## rhombohedral Al2AsSb in R3m
PET-MAD-S 1.6 (machine-learned potential) results
bulk modulus K: 58 GPa

## Cd2Zn2S3Se in P3m1
SevenNet-0 (machine-learned potential) results
bulk modulus K: 57 GPa

## trigonal Sc2GaN3 in P3m1, cell parameters taken from In2GaN3
r²SCAN results
bulk modulus K: 124 GPa

## trigonal GaB2As2Sb in P3m1
PET-OMAD-S (machine-learned potential) results
bulk modulus K: 91 GPa

## zinc-blende SiGe in F-43m
GFN1-xTB (tight binding) results
bulk modulus K: 76 GPa

## trigonal Ga3AlN4 in P3m1
MACE-MPA-0 (machine-learned potential) results
bulk modulus K: 160 GPa

## monoclinic Lu2GaAlO6 in Cm
SevenNet-0+D3(BJ) (machine-learned potential) results
bulk modulus K: 154 GPa

## cubic GeZrO3 in Pm-3m
PBEsol results
bulk modulus K: 171 GPa

## tetragonal Hf2ZrSnS8 in I-42m
SevenNet-0+D3(BJ) (machine-learned potential) results
bulk modulus K: 105 GPa

## rhombohedral Al2InGaO6 in R3
MACE-MPA-0 (machine-learned potential) results
bulk modulus K: 195 GPa

## Pb3SSeTe in P3m1
PBEsol results
bulk modulus K: 52 GPa

## cubic CuIn5O8 in F-43m
MACE-MPA-0 (machine-learned potential) results
bulk modulus K: 110 GPa

## wurtzite HgTe in P6_3mc, Cmc21 symmetry before relaxation
Stillinger-Weber (force field) results
bulk modulus K: 42 GPa
lab value: HgTe (zincblende, F-43m): bulk modulus = 42.3 GPa

## cubic Ba2ZrPbO6 in Fm-3m
MACE-MPA-0 (machine-learned potential) results
bulk modulus K: 130 GPa

## trigonal InGa3Se4 in P3m1
PET-MAD-S 1.6+D3(BJ) (machine-learned potential) results
bulk modulus K: 32 GPa

## cubic WS3 in Pm-3m
PBE results
bulk modulus K: 95 GPa

## cubic In3GaP4 in P-43m
PBE results
bulk modulus K: 63 GPa

## Pb5SnS4Se2 in C2/m
PET-OMAD-S (machine-learned potential) results
bulk modulus K: 52 GPa

## orthorhombic Ba2Sb in Pnma
PET-OMAD-S (machine-learned potential) results
bulk modulus K: 24 GPa

## rhombohedral K2Ba3Sr3 in R3m
SevenNet-0 (machine-learned potential) results
bulk modulus K: 16 GPa

## monoclinic Ta2Cl in C2/m
PBEsol results
bulk modulus K: 127 GPa

## RuSb4 in P21/c
PBE results
bulk modulus K: 79 GPa

## orthorhombic Au4In7Bi in Amm2
RPBE results
bulk modulus K: 49 GPa

## FePdNi2 in R3m
MACE-MPA-0 (machine-learned potential) results
bulk modulus K: 184 GPa